Simulation summary

According to RPBE ΔSCF on r²SCAN+rVV10 geometries, an O atom (bonded to C, and to Co of the surface; one of 2 alike) of intact adsorbed CoCp(CO)2 on adsorbate-free Co (0001) facet (coverage 1.19 per nm²) (remark: not checked against measurements) has a ΔEB(O 1s) + Φ(adsorbate-free surface), relative to gaseous (C5H5)Co(CO)2, O bonded to C of -3.29 eV.

At the r²SCAN ΔSCF on HSE06 geometries level, an added O atom (bonded to 1 N at 1.49 Å and 1 Ga at 1.79 Å with an angle of 95°; 0.2 Å into the amorphous SiO2 from the interface at the Ga face (0001) of GaN) at a Ga dangling bond (backed by three N) with added O (charge +1; 0.3 Å into the GaN from the interface at the Ga face (0001) of GaN) in a stack of SiO2 on the polar faces of GaN (remark: atoms' shifts narrowly missed their lab check; one small model of the interface) shows an O 1s core-electron binding energy shift (ΔCEBE), zeroed at the interior average of the amorphous SiO2 film without the defect of 0.32 eV.

According to r²SCAN ΔSCF on r²SCAN+rVV10 geometries, an O atom (in Cl2MoO; bonded to Mo) of the adsorbed product of the step MoO2Cl2 → MoOCl2* + O* on adsorbate-free Cu (111) facet (coverage 1.14 per nm²) (remark: not checked against measurements; not fully relaxed in its magnetic state; the product may have lower forms) has a ΔBE(O 1s) vs. O bonded to Mo in MoO2Cl2(g) (adsorbate-free surface work function Φ added) of -3.16 eV, an O 1s BE shift, initial-state part (adsorbate-free surface WF added, reference: O bonded to Mo in gas-phase MoO2Cl2) of -0.13 eV and an O 1s BE shift due to final-state effects, referenced to O bound to Mo in MoO2Cl2 vapor (WF of the adsorbate-free surface added to the BE) of -3.03 eV.

At the LAK ΔSCF on r²SCAN geometries level, an O atom (bonded to 2 Ti at 2.14 to 2.33 Å and 3 Zr at 2.22 to 2.37 Å; 2.4 Å from the defect's centre; 1.5 Å outside the electrode's outer plane that the polarization points towards) at a Ti vacancy (in the electrode's outer plane that the polarization points towards) in a stack of orthorhombic Hf0.5Zr0.5O2 between TiN(111) electrodes (remark: atoms' shifts narrowly missed their lab check; one small model of the interface; atoms move off their sites; the stack's own moments are left out) shows an EB(O 1s, with defect) − EB(O 1s, same atom without defect) of 0.00 eV.

According to r²SCAN ΔSCF on r²SCAN+rVV10 geometries, an O atom (in H3OSi; bonded to H and Si, and to Hf of the surface) of the adsorbed product of the step O-SiH2(NEt2)* + H2O → O-SiH2(OH)* + HNEt2 (earlier: SiH2(NEt2)2 binds at O-H and loses NEt2 as HNEt2) on hydroxylated m-HfO2(-111) slab with 2.3 singly coordinated and 2.3 bridge-bonded OH groups per nm² of surface (coverage 0.76 per nm²) (remark: not checked against measurements; the product may have lower forms) has an O 1s binding energy shift relative to O bonded to 2 H in gas-phase H2O of -2.12 eV, an O 1s XPS shift due to initial-state effects, relative to O with 2 bonded H neighbors in H2O vapor of 0.70 eV and an O 1s core-level shift minus its initial-state part, relative to O bonded to 2 H in gas-phase H2O of -2.82 eV.

According to HSE06 ΔSCF on r²SCAN geometries, the vacancy–phosphorus complex (V_O–P_Si) in HfSiO4 (I4_1/amd) (charge +1, atom: O with 1 P at 1.60 Å and 2 Hf at 2.27 Å, 1.6 Å from the defect) (remark: such values missed their lab check) has an O 1s core-level binding energy shift from the defect-free crystal of 0.62 eV.

According to r²SCAN ΔSCF, an O atom (neighbours Ga at 1.91 Å (which has 3 O), In at 2.20 Å (6 O), In at 2.25 Å (6 O), In at 2.27 Å (6 O); 2.53 Å from the defect) at an O vacancy with one H 2.0 Å away (charge -1; as H on metal; the missing O was bonded to 3 In and 1 Ga; the metals nearest to the vacant site are Ga at 1.8 Å, In at 1.8 Å, In at 2.2 Å, In at 2.4 Å and Ga at 3.8 Å) in amorphous In-Ga-Zn-O (In:Ga:Zn = 3:2:1) (remark: not checked against measurements; a learned potential made the glass; it may ionize in a larger cell; metals trap two of the electrons, and in HSE06 such forms are almost never as stable as charge +1; without the cell's charged background, about 0.2 eV higher per unit of positive charge) has an O 1s XPS binding energy shift vs. the mean over O atoms in the defect-free film of -0.13 eV.

At the HSE06 ΔSCF level, an added O atom (bonded to 1 As at 1.79 Å and 1 In at 2.08 Å with an angle of 125°; 1.5 Å into the In0.5Ga0.5As from the interface) at an As dangling bond (backed by one As, one Ga and one In) with O in place of the As (charge 0; 1.5 Å into the In0.5Ga0.5As from the interface) in a stack of Al2O3 on As-terminated In0.5Ga0.5As(001) (remark: atoms' shifts narrowly missed their lab check; one small model of the interface; the alloy is an ordered stand-in; includes this model's interface dipole) shows an O 1s core-electron binding energy shift (ΔCEBE), zeroed at the interior average of the amorphous Al2O3 film without the defect of -3.12 eV.